Computed values

| Formula | Symmetry | Theory | ΔHf [eV per atom] | experimental value |
|---|---|---|---|---|
| NiZrSe5 | Cmcm | r2SCAN+rVV10 | -0.7 | - |
| Ag2MgSnSe4 | I-42m | r2SCAN+rVV10 | -0.6 | - |
| Ni2SiO4 | P63mc | r2SCAN+U | -2.0 | Ni2SiO4 (olivine, Pnma): formation enthalpy = -1405.2 kJ/mol, or -2.0806 eV/atom (298.15 K) |
| Mn2Fe3Ga | P-3m1 | r²SCAN | 0.1 | - |
| Cr3Pt | Pm-3n | r²SCAN | -0.1 | - |
| CrVF7 | P-1 | r2SCAN+U+rVV10 | -3.0 | - |
| Rb2CoO3 | Cmce | r²SCAN | -1.5 | - |
| YNiSi | P-6m2 | r²SCAN | -0.8 | - |
| InZr3N5 | C2/m | r²SCAN | -1.4 | - |
| Fe3Ni24AlSi4 | Pm-3m | r²SCAN | -0.3 | - |
| CaPd3Ti4O12 | Im-3 | r²SCAN | -2.5 | - |
| SrGa2Sn3 | Pmc21 | r²SCAN | -0.4 | - |